orthorhombic Ti₄Si₃Ge (#69), under uniaxial strain of -1.2% in the [001] direction | PBEsol | cell volume per atom: 14.4 Å3/atom
monoclinic RuNiGe₂ (#11), (001) biaxial strain, ε = -2.4% | rSCAN | cell volume per atom: 13.8 Å3/atom
CdMn4S5 (R-3m), -0.75% biaxial strain in the (0001) plane | MACE-MPA-0 (machine-learned potential) | cell volume per atom: 17.8 Å3/atom
tetragonal AgCuIn₄ (#97), (110) biaxial strain, ε = -1% | SevenNet-l3i5 (machine-learned potential) | cell volume per atom: 21.8 Å3/atom